First-principles data

PET-OMat-S (machine-learned potential) gives V_{Cu}⁰ in Ir2PtCuAl4 (Pm) (32-atom cell, from the pure elements) a defect formation enthalpy ΔH_f of 0.8 eV.
In experiments on InGaZnO4 (phase not stated), the band gap is 3.4 eV. LDA predicts that InGaZnO4 (R3m) has a calculated widest gap in the density of states around E_F of 1.121 eV and a calculated energy gap between occupied and unoccupied states of 1.121 eV.
PBEsol gives the (101) surface of PtAu (P4/mmm) (9.1 Å film) a work function φ of 5.3 eV.
When the (110) surface of GaAs (F-43m) is measured, the electron affinity is 4.07 eV (single crystal, (110) face, photoelectric threshold minus gap). PBE predicts that the (110) surface plane of zinc-blende GaAs (F-43m) (22.4 Å film) has an EA of 4.3 eV.
In the lab, undoped SrCu2O2 (tetragonal, I41/amd) shows a band gap of 3.3 eV (direct). HSE06 predicts that F_{O} in SrCu2O2 (I4_1/amd) (12.5% F) (remark: doubtful) has a calculated widest gap in the density of states around E_F of 0.861 eV.
PET-MAD-S 1.6 (machine-learned potential) predicts that Mg2CuAuF6 (Fm-3m) has a bulk modulus B of 96 GPa.
PBE predicts that Sn substituting for Ga (next to 4 P) in InGaPSb (P3m1) (12.5% Sn) (remark: doubtful: the moment doesn't fit the electron count, so bands are partly filled on this k-mesh) has a calculated energy gap between occupied and unoccupied states of 0.000 eV.
LDA predicts that Si_{P} in TiPBr (P3m1) (1 in 9) (remark: doubtful: it includes the strain energy of another functional's geometry) has a substitution energy E_sub of 2.1 eV.